LiCrSnCl6 [P-31c] by r2SCAN+U -> nearest neighbours (Cr–Cl) 2.37 Å, nearest neighbours (Li–Cl) 2.53 Å, nearest neighbours (Sn–Cl) 2.85 Å